Calculated properties

We ran GGA-PBEsol on the band of the antisymmetric C-H stretch of CH3 bonded to N (mixed with the symmetric C-H stretch of CH3 bonded to C; 2 modes per cell) at the reacting site before the step O-Hf(NEtMe)(OH)2* + H2O → O-Hf(OH)3* + HNEtMe (earlier: Hf(NEtMe)4 binds at O-H and loses NEtMe as HNEtMe, then H2O replaces the grafted group's NEtMe with OH, releasing HNEtMe (twice)) on α-cristobalite SiO$_2$(101) with a single-silanol density of 4.9 nm⁻² (1.6 nm² supercell) (remark: such values missed their lab check in r2SCAN+rVV10) and found that its intensity-weighted average harmonic wavenumber is 2965 cm⁻¹.